CsK2AsO4 (space group I-42m) by DFT (PBEsol) => Hill shear modulus 10.02 GPa, E_Hill 27.39 GPa, second-order elastic constant C11 70.58 GPa, second-order elastic constant C12 17.62 GPa, second-order elastic constant C13 26.81 GPa
ordered AlP0.6Sb0.4 (space group I-4m2) by DFT (PBEsol) => Hill shear modulus 36.73 GPa, E_Hill 94.03 GPa, second-order elastic constant C11 129.9 GPa, second-order elastic constant C12 31.98 GPa, second-order elastic constant C13 54.36 GPa
Ba2IrO6 (space group Fm-3m) by MACE-MPA-0 (machine-learned potential) => Hill shear modulus 16.35 GPa, E_Hill 44.45 GPa, second-order elastic constant C11 72.60 GPa, second-order elastic constant C12 42.84 GPa, second-order elastic constant C44 17.41 GPa, Poisson's ratio (Voigt–Reuss–Hill average) 0.360
Na2LiRhCl6 (space group R3) by DFT (PBEsol) => Hill shear modulus 8.74 GPa, E_Hill 22.14 GPa, second-order elastic constant C11 36.55 GPa, second-order elastic constant C12 12.76 GPa, second-order elastic constant C13 7.23 GPa
Sr2AuO2Br (space group R-3m) by MACE-MPA-0 (machine-learned potential) => Hill shear modulus 14.39 GPa, E_Hill 38.86 GPa, second-order elastic constant C11 69.84 GPa, second-order elastic constant C12 35.56 GPa, second-order elastic constant C13 25.10 GPa, second-order elastic constant C33 77.89 GPa
ordered In0.8Ga0.2As0.4Sb0.6 (space group R3m) by PET-OMat-S (machine-learned potential) => Hill shear modulus 20.72 GPa, E_Hill 53.20 GPa, second-order elastic constant C11 71.20 GPa, second-order elastic constant C12 26.49 GPa, second-order elastic constant C13 23.50 GPa, second-order elastic constant C33 80.05 GPa
RbK4CuO2Te (space group P4/mmm) by DFT (PBEsol) => Hill shear modulus 11.13 GPa, E_Hill 28.96 GPa, second-order elastic constant C11 44.09 GPa, second-order elastic constant C12 10.63 GPa, second-order elastic constant C13 14.55 GPa
Li6NCl3 (space group P-3m1) by MACE-MPA-0 (machine-learned potential) => Hill shear modulus 23.18 GPa, E_Hill 56.59 GPa, second-order elastic constant C11 76.62 GPa, second-order elastic constant C12 21.06 GPa, second-order elastic constant C13 10.40 GPa, second-order elastic constant C33 68.50 GPa
Cd4Hg2S3TeSe2 (space group Cm) by Stillinger-Weber (force field) => Hill shear modulus 27.70 GPa, E_Hill 71.39 GPa, max. Γ phonon freq. (computed cell) 350.4 1/cm, enthalpy of mixing ΔH_mix from the Cm end members Cd4Hg2S3Te3 and Cd4Hg2S3Se3 10.43 meV atom⁻¹, Poisson's ratio (Voigt–Reuss–Hill average) 0.288, isotropic aggregate V_P 3.857 km/s
Na2CaCl4 (space group Cmmm) by PET-OMat-S (machine-learned potential) => Hill shear modulus 9.53 GPa, E_Hill 23.63 GPa, Poisson's ratio (Voigt–Reuss–Hill average) 0.240, isotropic aggregate V_P 3.751 km/s, aggregate shear-wave velocity V_S 2.194 km/s, θ_D from elastic constants 240.5 K
SrRu2P2 (space group I4/mmm) by PET-OMAD-S (machine-learned potential) => Hill shear modulus 56.63 GPa, E_Hill 139.8 GPa, second-order elastic constant C11 239.2 GPa, second-order elastic constant C12 88.97 GPa, second-order elastic constant C13 48.52 GPa, second-order elastic constant C33 78.13 GPa
NaAl2BiO6 (space group R3) by MACE-MPA-0 (machine-learned potential) => Hill shear modulus 76.73 GPa, E_Hill 195.7 GPa, second-order elastic constant C11 291.4 GPa, second-order elastic constant C12 126.6 GPa, second-order elastic constant C13 75.38 GPa, second-order elastic constant C33 205.8 GPa
In2GaBi3 (space group Cm) by PET-OMAD-S (machine-learned potential) => Hill shear modulus 11.32 GPa, E_Hill 31.45 GPa, Poisson's ratio (Voigt–Reuss–Hill average) 0.390, isotropic aggregate V_P 2.608 km/s, aggregate shear-wave velocity V_S 1.109 km/s, θ_D from elastic constants 123.1 K
Ca2Y4SO7 (space group R3m) by DFT (PBEsol) => Hill shear modulus 36.09 GPa, E_Hill 96.98 GPa, second-order elastic constant C11 167.5 GPa, second-order elastic constant C12 87.39 GPa, second-order elastic constant C13 60.11 GPa
calcium pyroniobate (space group C2/m) by DFT (r2SCAN) => Hill shear modulus 30.32 GPa, E_Hill 82.03 GPa, Poisson's ratio (Voigt–Reuss–Hill average) 0.353, isotropic aggregate V_P 6.126 km/s, aggregate shear-wave velocity V_S 2.922 km/s
CsClF6 (space group R-3) by SevenNet-l3i5 (machine-learned potential) => Hill shear modulus 5.02 GPa, E_Hill 13.21 GPa, second-order elastic constant C11 14.73 GPa, second-order elastic constant C12 6.96 GPa, second-order elastic constant C13 9.22 GPa, second-order elastic constant C33 36.73 GPa